Calculated properties

According to r²SCAN, NbGa2 [Pnma] has a theoretical density of 8.00 g/cm³, an E_compound − E_competing phases of -1 meV atom⁻¹, a cohesive energy Ec of 4.40 eV/atom and a density of states at the Fermi level of 0.33 per eV per atom.

At the GGA-PBEsol level, CsPtCu5P2 [P4/mmm] shows a theoretical density of 7.39 g/cm³, an E_compound − E_competing phases of 68 meV atom⁻¹ and a density of states at the Fermi level of 0.24 per eV per atom.